Calculated properties

With r2SCAN, we obtain for hexagonal La-Rh-Pt compound LaRh<sub>3</sub>Pt<sub>2</sub> (space group P6/mmm) an interband ε<sub>2</sub> at 0.5 eV of 110, an interband ε<sub>2</sub> at 0.75 eV of 68, an interband ε<sub>2</sub> at 1 eV of 51, an interband ε<sub>2</sub> at 1.25 eV of 41, an interband ε<sub>2</sub> at 1.5 eV of 34 and an interband ε<sub>2</sub> at 2 eV of 21. With r2SCAN+rVV10, we obtain for monoclinic MoS<sub>5</sub>SeTa<sub>2</sub> (space group Cm) a plasma energy of 1.73 eV, a root-mean-square Fermi velocity of 2.29 ×10⁵ m/s, a bulk resistivity × electron mean free path of 39.4 ×10⁻¹⁶ Ω m², an ω<sub>p</sub>,min of 0.25 eV, a maximum plasma energy ħω_p of 2.91 eV and a resistivity × MFP along the best axis of 14.0 ×10⁻¹⁶ Ω m². Calculations on trigonal C<sub>2</sub>ScTe<sub>2</sub>Zr<sub>3</sub> (space group P3m1) with r2SCAN yield a N(E<sub>F</sub>) with SOC of 0.34 per eV per atom. With r2SCAN, we obtain for hexagonal Ge<sub>5</sub>Y<sub>3</sub> (space group P-62c) a D(E<sub>F</sub>) of 0.22 per eV per atom.